DFT-PBEsol run on tetragonal ZnSc₂SnN₄ [I-4] finished: volume = 14 Å³/atom
DFT-PBEsol run on hexagonal MgSn₂ [P-62m], at the lattice parameters of MgIn₂ (remark: doubtful) finished: density of states within about 0.2 eV of the Fermi level = 0.459 states/eV per atom
DFT-HSE06 run on monoclinic Ca₄Mg₂Te₅S [C2/m] finished: theoretical band gap = 2.6 eV
mBEEF run on tetragonal WNi₃Zn₂ [P4/mmm] finished: density of states within about 0.2 eV of the Fermi level = 0.523 states/eV per atom